Simulation summary

* single Au adatom on 2% biaxially tensile-strained freestanding monolayer 2H-WS2: r2SCAN+rVV10 (remark: not checked against measurements) E_form (neutral, fcc Au reference) 2.85 eV
* Ca substitutional at the W site of freestanding single-layer 2H-WSe2: r2SCAN+rVV10 (remark: a lower bound, as the guest's own compounds aren't counted; not checked against measurements) defect formation energy in the neutral charge state, W-rich limit, bulk fcc Ca as the Ca reservoir 1.48 eV, defect formation energy in the neutral charge state, Se-rich limit, bulk fcc Ca as the Ca reservoir -0.14 eV
* Cr_Mo with adjacent adsorbed H in monolayer 2H-MoTe2 without substrate: r2SCAN+rVV10 (remark: the same atoms are lower as another defect; a lower bound, as the guest's own compounds aren't counted; not checked against measurements) E_f(X⁰) under Mo-rich conditions (μ_Cr from bulk bcc Cr, μ_H from gas-phase H2) 1.63 eV, E_f(X⁰) under Te-rich conditions (μ_Cr from bulk bcc Cr, μ_H from gas-phase H2) 0.97 eV